- Ir3ZnGa2 in P4/mmm: GGA-PBEsol average volume per atom 13.6 Å3/atom
- LiBaSb in P-6m2, #187: rev-vdW-DF2 elastic Debye temperature θD 223.7 K
- Au4O3 in I41/amd: r²SCAN average volume per atom 16.5 Å3/atom
- GaSi2Ge in R3m, #160: rev-vdW-DF2 density of states N(E) averaged over approximately EF ± 0.2 eV 0.395 states/eV per atom, mean Fermi velocity ⟨vF⟩ 9.935 10⁵ m/s
- Ba2CuO2F in R-3m, #166: optB86b-vdW (remark: doubtful) mh* (harmonic average over directions) 5.347 m_e
- ordered LiBS0.5TeSe0.5 in C2, #5: revTPSS electron effective mass m* 0.42 m_e
- PtTeSe in P3m1, #156: OFR2 theoretical band gap 0.00 eV
- ZrNi2Si2 in I4/mmm, #139, ε_biax = +1.2% in the (001) plane: HSE theoretical band gap 0.00 eV
- FeSc3N in Pm-3m, #221: r²SCAN average volume per atom 16.9 Å3/atom
- Mg2HgGe in Fm-3m, #225: LDA average volume per atom 19.0 Å3/atom
- Y2RuSi in P4/mmm, #123: HSE softest optical mode frequency at q = 0 (negative if unstable) 109.2 cm^-1
- SrIn5 in P6/mmm, +1.12% shear strain between [11-20] and [0001]: TPSS theoretical band gap 0.00 eV
- MgLaNO in P4/mmm, #123: LDA (remark: without LO-TO splitting) top zone-centre optical mode 501 cm^-1
- Y3PdAg2 in P4/mmm, at 1.5 GPa: GGA-PBEsol average volume per atom 21.8 Å3/atom
- Zr3ScV4Ge4 in I4mm, #107: GGA-PBEsol average volume per atom 16.4 Å3/atom
- CsCuClI in Cmcm: GGA-PBEsol static εr 6.9
- Al2B2P3As in P3m1, #156, shear strain of +4.5% between the [0001] and [11-20] directions: PBEsol+D3(BJ) (remark: doubtful: the gap is so narrow that the bands may be crossed or inverted) theoretical minimum direct band gap 0.376 eV
- IrRh2Al3 in Cmmm, #65: r²SCAN crystal density 9.989 g/cm^3, mean NN distance 2.577 Å, a-axis lattice constant 4.219 Å, lattice parameter b 12.65 Å, lattice constant c 2.984 Å, average distance from the Rh site to its 8 nearest neighbors 2.582 Å
- magnesium orthogermanate (Mg2GeO4) in Fd-3m, #227, pressurized to 3 GPa: rigid-ion Morse (force field) softest optical mode frequency at q = 0 (negative if unstable) 197.2 cm^-1
- MgZrN2 in R-3m, #166: GGA-PBEsol average volume per atom 11.3 Å3/atom
- ordered SrZr0.5Ti0.5N2 in P4mm, #99: HSE03 theoretical minimum direct band gap 1.793 eV
- ordered Na0.5Cs0.5LaTe2 in P2/m, #10: HSE crystal density 4.854 g/cm^3, mean NN distance 3.327 Å, a-axis lattice constant 8.169 Å, lattice parameter b 4.713 Å, lattice constant c 8.839 Å, lattice parameter β (conventional cell) 108.3 °
- ScSnTe in P4/nmm, #129, ε_biax = -0.5% in the (001) plane: HSE softest optical mode frequency at q = 0 (negative if unstable) -33.02 cm^-1
- CdZn3Se3Te in Cm, -1.5% uniaxial strain along [001]: Stillinger-Weber (force field) (remark: without LO-TO splitting) top zone-centre optical mode 320 cm^-1